Computed values

We ran LAK on r²SCAN geometries on an O atom (bonded to 1 In and 2 Ga; 3.33 Å from the defect) at interstitial H (charge +1; as a hydroxyl; nearest metals Ga at 2.3 Å, Ga at 2.6 Å, In at 2.7 Å, Ga at 2.9 Å and Ga at 3.1 Å) in low-density a-InGaZnO4 (ρ = 4.75 g/cm³) (remark: such values missed their lab check; a learned potential made the glass; includes a lasting rearrangement of the glass) and found that its quadrupole coupling C_Q of ¹⁷O is 5.33 MHz.